[r²SCAN] Ti2AlN [P63/mmc, hexagonal], MAX phase, [0001] uniaxial tension, transverse stresses relaxed: distance between the Ti-Al neighbours that the load stretches most (at 12.5% tensile strain) = 3.095 Å, distance between the Ti-Al neighbours that the load stretches most (at 15% tensile strain) = 3.159 Å, distance between the Ti-Al neighbours that the load stretches most (at 17.5% tensile strain) = 3.227 Å, distance between the Ti-Al neighbours that the load stretches most (at 20% tensile strain) = 3.298 Å, distance between the Ti-Al neighbours that the load stretches most (at 22.5% tensile strain) = 3.373 Å, distance between the Ti-Al neighbours that the load stretches most (at 25% tensile strain) = 3.449 Å